Computed values

Q: What does r2SCAN give for neutral C at an interstitial site in tetragonal BaMg2PtAu (space group I4mm, #107) (calculated in a cell of 25 atoms)?
A: The maximum host-atom displacement is 0.281 Å.